crystal; system; functional; remark; result
hydrogenated amorphous silicon-carbon alloy (a-SiC:H) with 42 at.% H (model composition Si40C44H60); reaction Si-H + HBr → Si-Br + H2 of one molecule with one Si-H bond, at one 1.49 Å Si–H bond selected for a low product energy, attacked Si coordinated by 1 H and 3 C, leaving H by 1 Si; transition-state theory on r2SCAN+rVV10; "not checked against measurements; the glass is a bond-switching model; no tunnelling or back reaction"; common logarithm of the preexponential factor A in s⁻¹ (T = 900 °C, zero-point contribution included) 13.1
amorphous La2Si2O7; reaction La-O + H2 → La-H + H-O of one molecule with one La-O bond, at one 2.53 Å bond picked as typical, with the attacked La bonded to 8 O, and the leaving O to 4 La at angles of 93°, 103° and 111° to the bond; transition-state theory on r2SCAN+rVV10; "not checked against measurements; a learned potential made the glass; other bonds change too; no tunnelling or back reaction"; "common logarithm of the preexponential factor A in s⁻¹ (T = 25 °C, zero-point contribution included) 12.5; common logarithm of the preexponential factor A in s⁻¹ (T = 400 °C, zero-point contribution included) 12.7; common logarithm of the preexponential factor A in s⁻¹ (T = 900 °C, zero-point contribution included) 12.7"